Crystal, Symmetry, System, Theory, Result
Mn2Fe3Al4 intermetallic, P-3m1, (10-13) face, r2SCAN, surface formation energy 1.71 J/m^2
Cd3TeS2, Cmc2_1, -, r2SCAN+rVV10, formation energy -0.68 eV per atom
Ba2InO3F, P4/nmm, -, an optimally tuned hybrid (PBE-based), tuned amount of Fock exchange in the short range 22.7 %; quadratic spread of the Wannier function used to tune the functional 1.68 Å²
AgGa7Si8O28, P1, -, r2SCAN, G-modulus 64 GPa; Young's modulus (Y) 164 GPa
SmCu2Ge2 (samarium copper germanide), I4/mmm, -, r2SCAN, mean atomic volume 17.1 Å3/atom
InMoO4, Cmmm, "neutral O vacancy, O-rich", r2SCAN, ΔEf 4.42 eV
Li2PtO2, Immm, (011) surface, r2SCAN, valence band maximum below the vacuum level 3.65 eV
NiIr3, I4/mmm, -, r2SCAN+rVV10, largest local moment 0.72 μ_B; saturation magnetisation μ_0M_s 0.27 T; absolute DOS spin polarization at EF 16 %; energy by which FM order is favored over the best competing order 15 meV per magnetic atom